- C$_{10}$H$_8$N$_2$ (P2$_1$/c), ε_[001] = +3%, uniaxial: rSCAN (remark: doubtful) mean electron effective mass 6.46 electron masses
- C2N4O4S3 (C2/c), at 1.5 GPa: rVV10 mean electron effective mass 2.60 electron masses
- GeSc2Te4 (I-4m2): r2SCAN+rVV10 mean electron effective mass 0.44 electron masses
- Sr$_2$C$_3$ (Pnnm): r2SCAN (remark: doubtful) mean electron effective mass 0.58 electron masses
- CsCrTe$_2$ (R3m): PBEsol mean electron effective mass 0.33 electron masses
- γ-tellurium dioxide, +6.75% shear deformation between [010] and [100]: PBEsol mean electron effective mass 0.56 electron masses
- PbSnMgSe$_3$ (I4mm): r2SCAN (remark: doubtful) mean electron effective mass 0.25 electron masses
- half-Heusler TiNiGe (F-43m), +1.6% uniaxial strain along [111]: HLE16 mean electron effective mass 0.80 electron masses
- zirconium germanate (I-4m2): OFR2 mean electron effective mass 0.58 electron masses
- AgNCO (R3m): mBJ mean electron effective mass 0.74 electron masses
- BeAs$_2$ (C2/c), at p = 8 GPa: r2SCAN (remark: doubtful) mean electron effective mass 0.38 electron masses
- Sn$_2$PtS$_6$ (P-3m1): LDA mean electron effective mass 0.44 electron masses
- LaAuO$_2$ (Pnnm), ε$_{biax}$ = +1% in the (010) plane: HLE17 (remark: doubtful) mean electron effective mass 8.58 electron masses
- xenon (P6$_3$/mmc), at p = 1.5 GPa: r2SCAN+D3(BJ)-ATM+SOC mean electron effective mass 0.34 electron masses
- In$_2$GaSe$_2$S (P3m1), at p = 1 GPa: HLE17 mean electron effective mass 0.18 electron masses
- Si$_4$H$_8$N$_2$S$_2$ (C2/c): rVV10 mean electron effective mass 1.08 electron masses